First-principles data

We ran PBE0 on a pair made of a substitutional magnesium impurity at the aluminum site and a substitutional carbon impurity at the aluminum site (MgAl–CAl) in alpha-Al₂O₃ (remark: C_Al–Mg_Al(-5) has rearranged away from the named sites; the host may rearrange around C_Al–Mg_Al(-5); some electrons of C_Al–Mg_Al(-5) may be the host's own; C_Al–Mg_Al(-5) may not be converged; C_Al–Mg_Al(-6) can rearrange into a lower defect; C_Al–Mg_Al(-6) has rearranged away from the named sites; the host may rearrange around C_Al–Mg_Al(-6); some electrons of C_Al–Mg_Al(-6) may be the host's own; C_Al–Mg_Al(-6) may not be converged) and found that its transition level above valence band (-5/-6) is 8.27 eV.
We ran r²SCAN with HSE06 band edges on Al on Zr's site in La4Zr3O12 in P1 (site 1a at 0.72 0.41 0.88) and found that its emission width at 300 K (electron capture at charge 0) is 0.74 eV.
When a (100)-oriented cubic PdIn surface in Pm3̄m (terminated by half a plane of Pd, with In beneath) is calculated with r²SCAN, the work function is 4.49 eV.
We ran r²SCAN on a (010)-oriented orthorhombic SrMg₂Pd surface in Cmcm (Sr-terminated, with 2 Mg beneath) and found that its tensile surface stress averaged over directions is 0.5 N/m.
When a neutral missing yttrium atom (VY) in orthorhombic YGe₃ in Cmcm (Y-rich) is calculated with r²SCAN, the defect formation energy is 4.28 eV.
When antisite tin on the barium sublattice (SnBa) in monoclinic Ba₅SnTe₆ in C2/m (4g (0, 0.33, 0)) is calculated with r²SCAN+rVV10 with HSE06 band edges (remark: further charges may be stable), the emission width at 300 K (electron capture at charge +1) is 0.38 eV.
We ran r²SCAN with HSE06 band edges on an interstitial hydrogen atom (Hᵢ) in triclinic Lu₅GaS₉ in P1̄ (optimal growth conditions for forming the defect) and found that its formation energy with Fermi level at valence band top (charge +1) is -0.12 eV and its formation energy with Fermi level at valence band top (charge -1) is 3.92 eV.
When a (201̄)-oriented monoclinic La₃ONSe₂ surface in C2/m (O-terminated, with La beneath, from the bulk band edges) is calculated with r²SCAN, the electron affinity is 2.36 eV.
We ran r²SCAN on a (101)-oriented monoclinic BaFe₂S₃ surface in Pm (S-terminated, with Fe beneath) and found that its mean surface energy is 0.49 J/m², its filled surface states above valence top is 0.57 eV and its mean tensile surface stress averaged over directions is -0.6 N/m.
We ran DD-RSH-CAM on a substitutional zirconium impurity at the indium site (ZrIn) in wurtzite InSb and found that its transition level above valence band (+1/0) is 0.45 eV and its transition level below conduction band (+1/0) is 0.00 eV.
When a substitutional tin impurity at the arsenic site (SnAs) in orthorhombic Ba₂SrAs₄ in Fdd2 (Wyckoff site 16b, x = 0.08, y = 0, z = 0.01) is calculated with r²SCAN+rVV10 with HSE06 band edges, the transition level above valence band (+1/0) is 0.15 eV, the transition level below conduction band (+1/0) is 1.03 eV, the transition level above valence band (0/-1) is 0.72 eV and the transition level below conduction band (0/-1) is 0.45 eV.
We ran r²SCAN on a (0001)-oriented trigonal PtAuIn₂ surface in P3̄m1 (terminated by half a plane of Au, with In beneath) and found that its work function is 3.98 eV.